{"formula": "platinum dialuminide", "sg": "Fm-3m", "case": "with the lattice vectors of PtIn2", "xc": "r²SCAN", "density of states N(E) averaged over approximately E_F ± 0.2 eV [states/eV per atom]": 0.447, "average Fermi velocity [10⁵ m/s]": 9.603}